Calculations on Ti2Co3Ni (R-3m, no. 166) with r2SCAN yield a quadrupole coupling size (Co) of 34.6 MHz, a highest NQR line (Co) of 6.94 MHz, a field gradient Vzz (Ni) of -3.75 ×10²¹ V/m², a field gradient's asymmetry (Ni) of 0.00, a quadrupole coupling size (Ni) of 14.7 MHz and a highest NQR line (Ni) of 7.34 MHz.
With r2SCAN+rVV10, we obtain for C18H12CuKN2O2 (P-1) a quadrupole coupling size (Cu) of 33.5 MHz and a highest NQR line (Cu) of 17.9 MHz.
With r2SCAN+U, we obtain for SrVO(PO4) (C2/c, no. 15) a quadrupole coupling size (V) of 16.4 MHz, a highest NQR line (V) of 3.32 MHz, a field gradient Vzz (P) of -0.41 ×10²¹ V/m² and a field gradient's asymmetry (P) of 0.81.
With r2SCAN, we obtain for LaTa2Ir2 (I4/mmm, no. 139) a quadrupole coupling size (Ta) of 1271 MHz and a highest NQR line (Ta) of 272 MHz.
With r2SCAN, we obtain for Hf2GaN (R3m, no. 160) a quadrupole coupling size (N) of 0.117 MHz and a highest NQR line (N) of 0.088 MHz.
Calculations on Sr2MgPt4Sn3 (P-4m2, no. 115) with r2SCAN yield a quadrupole coupling size (Mg) of 4.62 MHz and a highest NQR line (Mg) of 1.39 MHz.
With r2SCAN, we obtain for Ti7Nb3Ga3Sb3 (P-62m) a quadrupole coupling size (Ga) of 40.7 MHz, a highest NQR line (Ga) of 21.1 MHz, a field gradient Vzz (Sb) of -12.7 ×10²¹ V/m², a field gradient's asymmetry (Sb) of 0.46, a quadrupole coupling size (Sb) of 167 MHz and a highest NQR line (Sb) of 48.1 MHz.
Calculations on HfZr2Ni4Ge4 (Immm) with r2SCAN yield a quadrupole coupling size (Zr) of 16.3 MHz, a highest NQR line (Zr) of 4.49 MHz, a field gradient Vzz (Ni) of 1.05 ×10²¹ V/m², a field gradient's asymmetry (Ni) of 0.71, a quadrupole coupling size (Ni) of 4.11 MHz and a highest NQR line (Ni) of 2.22 MHz.
With r2SCAN+rVV10, we obtain for Sr2MnInTe5 (Cmc2_1, no. 36) a quadrupole coupling size (In) of 111 MHz and a highest NQR line (In) of 17.1 MHz.
Calculations on CaCu4Ge2 (R-3m, no. 166) with r2SCAN yield a quadrupole coupling size (Ge) of 24.7 MHz and a highest NQR line (Ge) of 4.12 MHz.
Calculations on BaCa2LaCu (P4/mmm, no. 123) with r2SCAN yield a quadrupole coupling size (Ca) of 4.53 MHz, a highest NQR line (Ca) of 0.970 MHz, a field gradient Vzz (La) of -5.17 ×10²¹ V/m², a field gradient's asymmetry (La) of 0.00, a quadrupole coupling size (La) of 25.8 MHz and a highest NQR line (La) of 5.52 MHz.
Calculations on Zr2FeIr2CuAl2 (P-4m2) with r2SCAN yield a quadrupole coupling size (Al) of 1.31 MHz and a highest NQR line (Al) of 0.350 MHz.